compound  system  functional  remark  quadrupole coupling C_Q of ⁷¹Ga [MHz]  field-gradient asymmetry η
amorphous InGaZnO4  Ga atom (bonded to 4 O; 3.02 Å from the defect) at an O vacancy holding one H (charge -1; as H on metal; the missing O was bonded to 3 In and 1 Zn; nearest metals In at 2.1 Å, Zn at 2.3 Å, In at 2.5 Å, In at 2.8 Å and Ga at 3.0 Å)  r2SCAN meta-GGA  such values missed their lab check; a learned potential made the glass; it may ionize in a larger cell; metals trap two of the electrons, and in HSE06 such forms are almost never as stable as charge +1; includes a lasting rearrangement of the glass  -17.6  0.41